Ni6NAsBi2 in Fm-3m, #225 | r2SCAN | ΔH_f 0.1 eV/atom
Ba3Hf2S7 in I4/mmm | PBEsol | harmonic mean of the directional hole effective masses 0.757 m0
Ho2CN2O2 in P-3m1, at 10 GPa | r2SCAN | maximum atom-resolved spin moment 3.901 μB
MgAl2SnO6 in R3 | PBEsol | ΔH_f -2.6 eV/atom